First-principles data

formula & symmetry & method & net moment [μB/atom] \\
\hline
I₄RbU & No. 12 & r2SCAN+rVV10 & 0.0 \\
Cl₅Hg₂Nb & No. 107 & r2SCAN+rVV10 & 0.0 \\
AgGaSr₄ & No. 123 & r²SCAN & 0.0 \\
Hf₃Mn & No. 71 & r²SCAN & 0.0 \\
Ba₃Cr₂NpO₉ & No. 164 & r2SCAN+U & 0.0 \\
Co₃Fe₅ & No. 71 & r²SCAN & 2.5 \\
O₃Rb₃Ru & No. 63 & r²SCAN & 0.0 \\
K2ScUSe4 & P2/m & r2SCAN+rVV10 & 0.0 \\